Computed values

Within r2SCAN molecular dynamics, the recoil ejection of TiO from the surface of bare TiN(100) modified by O replacing N (8.4 per square nanometre) (collective outward surface-normal recoil of 10.32 eV on TiO with its co-shared ligands, 2 Ti-N, 2 Ti-O and 4 O-Ti substrate bonds, Ti 0.36 Å below the highest atom, 0.71 nm² cell, 0 K, one trajectory) is found to have a rise of the TiO (at 9.54 fs) of 0.52 Å, a rise of the TiO (at 20.12 fs) of 1.05 Å, a rise of the TiO (at 31.69 fs) of 1.55 Å, a rise of the TiO (at 44.69 fs) of 2.03 Å, a rise of the TiO (at 62.43 fs) of 2.57 Å and a rise of the TiO (at 82.05 fs) of 3.03 Å.